Simulation summary

chalcopyrite MgGeP2, point defect Ge_P / r2SCAN with HSE06 band edges / emission bandwidth at 300 K for electron capture by a center of charge 0: 0.28 eV
ZnVO3 (P-1, no. 2) / r²SCAN / formation enthalpy: -2.22 eV atom⁻¹
ZnAlAsSe (R3m, no. 160), aluminum–zinc anti-site defect pair, charge: 0 / r²SCAN / E_f (close antisite pair): 0.51 eV
(0 1 0) Sc6As5Te surface (C2/m, no. 12), Sc2AsTe termination above 2 As and, on the other side, 2 As termination above 2 Sc / r²SCAN / mean specific surface energy: 1.23 J m⁻² / mean tensile surface stress averaged over in-plane directions: 1.2 N/m
(0 1 0) Ca2Al3Si4 surface (Cmc21, no. 36), Al termination above 2 Si / r²SCAN / E_surf: 0.81 J m⁻²
Cu1.917Ag1.083PSe4 (Pmn21, no. 31), substitutionally disordered alloy / r²SCAN / cell volume per atom: 21.9 Å^3/atom
(1 1 2) CePdIn4 surface (Cmcm, no. 63), In termination above Pd and CeIn2 / r²SCAN / isotropic surface stress f (tensile positive): 1.3 N/m
(0 1 0) Cu2SiSe3 surface (Cmc21, no. 36), Cu2SiSe3 termination above Cu2SiSe3 / r²SCAN / E_surf: 0.29 J m⁻²
SrCa2Zn4 (Immm), (011) surface, ending in Zn over Sr and, on the other side, ending in Ca over Zn / r²SCAN / mean specific surface energy: 0.86 J m⁻² / mean tensile surface stress averaged over in-plane directions: -0.3 N/m
K3CeP2S8 (P21/c), (010) surface, ending in K over K and S, from the bulk band edges / r2SCAN+rVV10 / electron affinity (EA): 2.69 eV
C (Fd-3m), P on C's site next to Si on C's site / HSE (remark: the host may rearrange around P_C–Si_C(-3)) / metastable (2-/3-) triple acceptor level above the valence band: 4.84 eV / metastable (2-/3-) triple acceptor level below the conduction band: 0.47 eV
(0 0 1) K2Mn3S4 surface (P2/c, no. 13), half a plane of K termination above Mn / r²SCAN / outward relaxation of surface K atoms relative to the slab center: -0.08 Å
Sr4BiI5 (C2/m, no. 12), point defect V_I, 4i site at (0.33, 0, 0.65), under the growth conditions most favorable for the defect / r2SCAN+rVV10 with HSE06 band edges / ΔHf (EF = E_VBM + Eg/2): 0.66 eV
Nb2Ir2GaSb (I-42d, no. 122) / r2SCAN with HSE06 band edges / p-type limit of EF − EV: 0.34 eV / n-type pinning energy below the conduction band minimum: -0.13 eV
TiSnO4 (Cm, no. 8), point defect Sb_Sn, at (0.68, 0, 0.65), Wyckoff 2a / r2SCAN with HSE06 band edges / emission linewidth at 300 K for hole capture by the 0 charge state: 0.56 eV
(0 0 1) BaTb2S4 surface (Pnma, no. 62), S termination above BaS, from the bulk band edges / r2SCAN+rVV10 (remark: 4f levels left out) / IP: 5.87 eV
FeSi4P4 (P1, no. 1), point defect Se_P, at (0.16, 0.01, 0.31), Wyckoff 1a / DD-RSH-CAM / (+/0) donor level above the valence band: 1.41 eV / (+/0) donor level below the conduction band: 0.04 eV
VHSe2 (R3m, no. 160) / r2SCAN+rVV10 / energy of exfoliation: 22.6 meV Å⁻² / per-atom exfoliation energy: 51 meV per atom / ionization potential (IP) of the isolated layer: 6.14 eV / χ (monolayer): 4.39 eV
(1 0 1) BiCuOSe surface (P4/nmm, no. 129), Bi termination above CuO / r²SCAN / outward relaxation of surface Bi atoms relative to the slab center: -0.19 Å
MgHgSe2 (P3m1), (10-10) surface, ending in MgSe over HgSe, from the bulk band edges / HSE / IP: 5.98 eV
polar orthorhombic HfO2 (Pca21, no. 29), F_O–O_i complex / r²SCAN (remark: the host may rearrange around F_O–O_i(+1); F_O–O_i(-1) has rearranged away from the named sites) / (+/-) transition level above the valence band: 1.06 eV
β-Si3N4 (P63/m, no. 176), V_N–H_i complex / HSE (remark: the host may rearrange around v_N–H_i(0)) / (2+/0) transition level above the valence band: 1.64 eV / (2+/0) transition level below the conduction band: 4.13 eV / (0/2-) transition level above the valence band: 4.14 eV / (0/2-) transition level below the conduction band: 1.64 eV
Cs2Li3I5 (C2/m), (001) surface, ending in half a plane of I over I and Li, from the bulk band edges / r2SCAN+rVV10 / electron affinity (EA): 2.50 eV
Ba6Au2Ga (Fmmm, no. 69) / r2SCAN+rVV10 / calculated band gap of the monolayer: 0.00 eV